Calculated properties

interstitial O in amorphous InGaZnO4 (cooled at 3 K/ps), at a site where it rests at charge 0 as a peroxide ion, with O bonded to Ga at 1.89 Å, Zn at 2.01 Å, Ga at 2.27 Å, and O bonded to Ga at 1.96 Å, Zn at 2.26 Å by HSE06 (relaxed in HSE06) (remark: a learned potential made the glass; not checked against measurements, and a related check on crystals missed; the RPA puts such levels lower in energy; one site in one model) => (2-/0) defect level below the bottom of the conduction band 1.00 eV